## non-crystalline In–Ga–Zn oxide with [In]:[Ga]:[Zn] = 3:1:2, O atom (of a hydroxyl; neighbours In at 2.21 Å (which has 6 O), In at 2.21 Å (5 O), In at 2.21 Å (6 O); H at 0.999 Å; 1.0 Å from the defect) at interstitial H (charge +1; as a hydroxyl; nearest metals Ga at 2.4 Å, In at 2.6 Å, In at 2.6 Å, Zn at 2.7 Å and In at 2.8 Å), 1 eV broadening, energy scale calibrated to ZnO's measured peak
LAK with a full core hole on r²SCAN geometries results
remark: such values missed their lab check; a learned potential made the glass
photon energy at which the O K-edge absorption cross section first reaches 0.25 Mb: 533.36 eV
O K-edge absorption centroid position in the 528–548 eV window: 539.54 eV
O K-edge XANES peak energy (peak 1 of 2): 535.4 eV
absorption peak position E_peak at the O K edge (peak 2 of 2): 539.5 eV

## a-InZnO (In:Zn = 1:3), O atom (neighbours Zn at 2.02 Å (which has 4 O), Zn at 2.04 Å (4 O), In at 2.13 Å (5 O), In at 2.57 Å (6 O), In at 2.62 Å (5 O); 1.77 Å from the defect) at an O vacancy (charge +2; the missing O was bonded to 3 In and 1 Zn; nearest metals In at 2.0 Å, In at 2.2 Å, In at 2.6 Å, Zn at 2.8 Å and Zn at 2.9 Å), 1 eV broadening, energy scale calibrated to ZnO's measured peak
r²SCAN with a full core hole results
remark: not checked against measurements; a learned potential made the glass; includes a lasting rearrangement of the glass
X-ray absorption cross-section σ at O K-edge peak 1 of 3: 1.08 Mb
absolute height of the 2nd of 3 peaks in the oxygen K-edge absorption spectrum: 0.76 Mb
maximum cross-section of the 3rd of 3 peaks in the O K-edge absorption spectrum: 0.43 Mb

## polar orthorhombic (Pca21) Hf0.5Zr0.5O2 with Sb on 18.8% of the cation sites and compensating vacancies on 4.69% of the O sites, stress-free, one quasi-random Hf13Zr13Sb6O61 cell, single domain, axis 1 the long one and 3 along the polarization as counted from fluorite
DFT (r2SCAN) results
remark: not checked against measurements
piezoelectric constant e33: -0.96 C/m2
piezoelectric constant e31: -1.97 C/m2
piezoelectric constant e32: -1.29 C/m2
piezoelectric constant e15: -0.56 C/m2
piezoelectric constant e24: 0.39 C/m2

## layer of B adatoms on the (211) surface of Rh, 1.07 nm² cell
rev-vdW-DF2 results
adsorbate formation energy averaged over the layer, 0.9 nm⁻², with chemical potentials set by BH3(g) and H2(g): -2.14 eV

## Ru_Mo in a-MoN, mean over sites
PBEsol on r²SCAN geometries results
remark: not checked against measurements; a learned potential made the glass
E_sub with μ_Ru and μ_Mo set to the bulk elements: 1.39 eV

## a-InGaZnO4 obtained at a quenching rate of 3 K ps⁻¹, Ga atom (neighbours O at 1.84, 1.87 and 1.89 Å; H at 1.52 Å; nearest metal Zn at 2.97 Å; 1.52 Å from the defect) at an O vacancy holding one H (charge -1; as H on metal; the missing O was bonded to 1 In, 1 Ga and 2 Zn; nearest metals Ga at 1.2 Å, Ga at 1.7 Å, Ga at 2.8 Å, Zn at 3.0 Å and In at 3.3 Å)
r²SCAN ΔSCF results
remark: not checked against measurements; a learned potential made the glass; it may ionize in a larger cell; metals trap two of the electrons, and in HSE06 such forms are almost never as stable as charge +1; without the cell's charged background, about 0.2 eV higher per unit of positive charge
Ga 2p BE shift vs. mean Ga BE of the defect-free film: 0.02 eV

## the reaction Sc(N(CH3)2)3* → Sc(N(CH3)2)2* + N(CH3)2* on Al/Sc-terminated Al3Sc(111)
optB88-vdW//rev-vdW-DF2 results
remark: the same calculation in rev-vdW-DF2 missed its lab check
activation energy (E_a) relative to the adsorbed reactant state: 0.82 eV
E_TS relative to the gas-phase reactant: -2.11 eV

## gas-phase reaction SiI3N(CH3)2 → CH3NCH2 + SiHI3
r²SCAN+rVV10//PBE0-D3(BJ) results
remark: the same calculation in ωB97M-V missed its lab check on main-group barriers
ΔH‡_298 (single step): 276.0 kJ mol⁻¹

## clean Ge(111)-2×2 adatom surface, neutral As atom on Ge's site, 1.66 nm² cell
RPBE//r²SCAN+rVV10 results
remark: r2SCAN+rVV10 missed its lab check
segregation energy from the sixth atomic layer to an adatom's place (negative if favourable): -0.34 eV
segregation energy from the sixth atomic layer to the top atomic layer (a threefold site) (negative if favourable): -0.87 eV
ΔE_seg from layer 6 to layer 2, negative when the atom prefers layer 2: -0.55 eV
segregation energy from the sixth atomic layer to the third atomic layer, negative if favourable: -0.21 eV

## reaction CuCl* → Cu* + Cl* on Al-terminated θ-CuAl2(001) precovered with 6.8 CH3 per nm², 1.46 nm² cell
harmonic transition-state theory on rev-vdW-DF2 results
remark: this method missed its lab check on clean surfaces' barriers; the surface itself rearranges; the layer rearranges into a higher form than its reference, and a lower one may exist; an adsorbed state may be short-lived; the saddle has no imaginary mode on a rigid slab
log10(k_1/s⁻¹), forward step, T = 200 °C: 6.5
log10(k_1/s⁻¹), forward step, T = 300 °C: 7.4
log10(k_1/s⁻¹), forward step, T = 400 °C: 8.1

## interstitial Ir in amorphous W39Si23N38, relaxed from the largest voids, mean over sites
DFT (r2SCAN) results
remark: not checked against measurements; a learned potential made the glass; the glass settled further at some sites
solution energy relative to bulk Ir: 0.40 eV

## gaseous Al(nPr)Cl⁻, anion of: chloro(propyl)aluminium
ωB97M-V//ωB97X-D3(BJ) results
multiplicity of the most stable spin state: 1

## reaction iPr-amd* → CH3CH(CH3)NC(CH2)NCH(CH3)CH3* + H* on Si-terminated CoSi2(111), iPr-amd: N,N'-diisopropylacetamidinate
rev-vdW-DF2 results
remark: this method missed its lab check
activation energy (E_a) relative to the adsorbed reactant state: 0.74 eV

## methylated amorphous SiO2 (a model of SiOCH), with 2.8 Si-CH3 and 1.4 OH per nm², reaction Mo(cht)(CO)3 → Mo(cht)(CO)2* + CO (Mo(cht)(CO)3 = tricarbonyl(cycloheptatriene)molybdenum), 1.45 nm² cell
r²SCAN+rVV10 results
remark: one patch of a glass that a learned potential made; the slab may have a lower form
Bader partial charge on the reacting O atom in the transition-state structure: -1.44 e
Bader partial charge on the reacting Mo atom in the transition-state structure: 1.40 e
Bader partial charge on the reacting C atom in the transition-state structure: 1.07 e

## polar orthorhombic (Pca21) ZrO2 with Sc on 3.12% of the cation sites and Cl on 1.56% of the anion sites, stress-free, one quasi-random Zr31ScO63Cl cell
r²SCAN+rVV10 results
⟨ε^S⟩, static relative permittivity: 25.3
low-frequency dielectric constant along [100], the long axis, at constant strain: 21.7
static dielectric constant along b at fixed strain: 26.8
ε_c at fixed strain (static, polar axis): 27.4

## fragmentation of adsorbed SiClN(CH3)2 into N(CH3)2 and SiCl adspecies on Si-terminated Mo3Si(110)
optB88-vdW//rev-vdW-DF2 results
remark: not checked against measurements
reaction energy at infinite separation of the adsorbed species: 0.38 eV

## β-Si3N4(0001) with 6.0 NH2 and 6.0 NH per nm², O atom (in a molecule with no bond to the surface; bonded to H and C; donating an H bond to N) of intact adsorbed HCOOH, coverage 0.67 per nm²
r²SCAN ΔSCF on r²SCAN+rVV10 geometries results
remark: not checked against measurements
ΔE_B(O 1s) referenced to gas-phase HCOOH (O bonded to H and C): -3.67 eV
initial-state part of the O 1s shift (relative to O bonded to H and C in gaseous HCOOH): -1.89 eV
final-state (screening) part of the O 1s shift (relative to O bonded to H and C in gaseous HCOOH): -1.78 eV

## gaseous S2Cl2, name: disulfur dichloride
ωB97M-V without VV10//ωB97X-D3(BJ) results
remark: not checked against measurements
isotropic static electronic polarizability: 11.2 Å^3

## amorphous In-Ga-Zn oxide (In:Ga:Zn = 10:1:1), O atom (bonded to 4 In at 2.08 to 2.29 Å), defect-free, quenched sample 4
LAK on r²SCAN geometries results
remark: such values missed their lab check; a learned potential made the glass
NQCC C_Q for ¹⁷O: 2.75 MHz

## (110) facet of MgF2, reaction Mg* + 2 F* + Sn(acac)2(g) → Mg vacancy + MgF(acac)(g) + SnF(acac)(g) at a top Mg atom (originally bonded to 5 F), 1.58 nm² cell
HSE06-D3(BJ)//r²SCAN+rVV10 results
remark: r2SCAN+rVV10 missed its lab check on which materials etch
total reaction energy per atom removed: 4.82 eV

## gas-phase reaction SiI3N(CH3)2 → SiI2N(CH3)2 + I
r²SCAN+rVV10//PBE0-D3(BJ) results
ΔH_298K of reaction: 268.7 kJ mol⁻¹

## bixbyite indium oxide [Ia-3], diffusion of the Cl_O-V_O complex, path: the lowest for long-range travel, charge +3
DFT (r2SCAN) results
remark: a rival form or path lies close; not checked against measurements
ΔV_m (> 0 if the migration barrier rises under compression): 6.0 Å^3
minimum ∂E_m/∂ε_biax over orientations, (001) plane, tensile strain positive: -111 meV/%
biaxial strain sensitivity of the activation energy for migration, (001) plane, tension positive, signed maximum over orientations: -29 meV/%
lowest (signed) strain coefficient of the migration energy among orientations, under uniaxial tension along [110]: -117 meV/%
(∂E_m/∂ε)_max over orientations, uniaxial stress along [110], tension positive: 84 meV/%

## amorphous Si40O40N18C10H14 cell representing SiOCN with 11 at.% H, one He atom, at one cell's bottleneck, in a ring of 9 Si, 6 N and 3 O atoms, centred 1.66 Å from the nearest atom of the undisturbed glass, closest contact He to H 1.85 Å
r²SCAN+rVV10 results
remark: not checked against measurements; the glass is a bond-switching model
permeation barrier (highest point on the lowest-barrier path through the glass, relative to the free gas): 0.22 eV
migration barrier from the lowest-energy site to the highest saddle point on the most favorable path through the glass: 0.26 eV
ΔZPE (permeation barrier): 0.04 eV

## Si at the [1-10] Σ11 (332) symmetric tilt grain boundary in bcc Mo, substituting for Mo 0.7 Å from the boundary plane, one solute atom per 0.93 nm²
DFT (r2SCAN) results
remark: this method missed its lab check
energy of the segregated solute minus that of the solute on a substitutional site in bulk Mo: -0.68 eV

## cubic boron arsenide, point defect Ni_B
hybrid DFT (HSE06) results
remark: this method missed its lab check on levels
PL band width W(300 K) for electron capture by the 0 state: 0.26 eV

## amorphous HfO2 with a surface F density of 6.7 nm⁻², reaction BuSH → SBu* + H* (by S-H scission; BuSH = butanethiol), 1.19 nm² cell, gas at 10 Pa
transition-state theory on rev-vdW-DF2//r²SCAN+rVV10 results
remark: this method missed its lab check on sticking probabilities; includes a rearrangement of the surface; one patch of a glass that a learned potential made; the product can fall back, so it assumes a further step that takes 1 s; the slab has a lower form; with estimated vibrations
log10(r_net / s⁻¹) per site at 150 °C, competing reactions neglected: -11.6
log10(r_net / s⁻¹) per site at 250 °C, competing reactions neglected: -12.1
log10(r_net / s⁻¹) per site at 350 °C, competing reactions neglected: -12.4
log10(r_net / s⁻¹) per site at 450 °C, competing reactions neglected: -12.7

## SiGe (F-43m) with Al on 3.12% of the Ge sites (7.3×10²⁰ cm⁻³), ordered alloy, periodic array of neutral dopants, at the undoped r2SCAN lattice, no spin-orbit coupling
HSE06 on r²SCAN geometries results
remark: not checked against measurements
Ω_cell × rms hole–dopant matrix element M_kk′ for k and k′ 0.57 Å⁻¹ apart at 0.34 eV from the band edge: 62 eV Å³

## the reaction HCN* → CH* + N* on Si-terminated tetragonal WSi2(112)
RPBE//rev-vdW-DF2 results
remark: the surface itself rearranges
activation energy (E_a) relative to the adsorbed reactant state: 0.95 eV
E_TS relative to the gas-phase reactant: 0.13 eV

## silicon, Fe_i–H_i complex, charge +1, spin 1, about Cs symmetry, nucleus: H with 2 Si at 1.64 to 1.72 Å, part of the defect, 3.09 Å from the atom with the most spin
hybrid DFT (HSE06) results
¹H Fermi contact coupling: -84.7 MHz
¹H anisotropic hyperfine constant b (A∥ = a + 2b): 3.07 MHz
∫(ρ↑ − ρ↓) dV over the atom's Voronoi cell: -0.085 electrons
N_s↑ − N_s↓ in the atom's PAW sphere: -0.043 electrons

## gas-phase dissociation SiH3(CH2SiMe3) → SiH2(CH2SiMe3) + H
B2GP-PLYP-D3(BJ)//ωB97X-D3(BJ) results
remark: not checked against measurements
ΔE_diss(0 K): 3.80 eV

## AlN(0001) fully covered by NH2 and NH3 in a 3:1 ratio, one per top Al site, reaction N-H* + MoO2Br2 → N-MoO2Br* + HBr, 1.00 nm² cell
ωB97M-V//r²SCAN+rVV10 results
remark: r2SCAN+rVV10 missed its lab check on barriers; the polar slab has an unscreened field
transition-state energy referenced to the reactants at infinite separation: -0.10 eV

## reactant complex of the gas-phase reaction Al(CH3CH(CH3)O)(CH3)2 + Si(NH2)(OSiH3)3 → Al(NHSi(OSiH3)3)(CH3)2 + CH3CH(CH3)OH, singlet; second reactant: a molecular model of an amino group on oxide; surface modeled: silicon oxynitride
PBE0-D3(BJ)//ωB97X-D3(BJ) results
remark: not checked against measurements
enthalpy minus the summed enthalpies of the isolated reactants, all at 298 K: -111.0 kJ mol⁻¹